DFT results

P-type transport in ordered HgTe0.5Se0.25S0.25 (I-42m) was studied in r2SCAN + SOC (remark: The undoped crystal's own electrons and holes change the coefficient by 10 μV/K or more up to 10¹⁹ per cm³ at 300 K, up to 10²⁰ at 600 K and up to 10²⁰ at 900 K, and the second set's often at heavier doping and lower temperature too. Those values, of which some even have their sign reversed, hang on the gap, and on giving electrons and holes the same relaxation time. r2SCAN usually makes a gap too narrow. HSE06 gives these bands no gap), where its Seebeck coefficient at 600 K (doping 1e+18 per cm³) equals -40 μV/K, its Seebeck coefficient at 600 K (doping 1e+19 per cm³) equals 17 μV/K, its Seebeck coefficient at 600 K (doping 1e+20 per cm³) equals 160 μV/K and its Seebeck coefficient at 600 K (doping 1e+21 per cm³) equals 75 μV/K.
Holes in 15R-SiC (R3m) was studied in r2SCAN + SOC, where its Seebeck coefficient at 600 K (doping 1e+18 per cm³) equals 690 μV/K, its Seebeck coefficient at 600 K (doping 1e+19 per cm³) equals 492 μV/K and its Seebeck coefficient at 600 K (doping 1e+21 per cm³) equals 116 μV/K.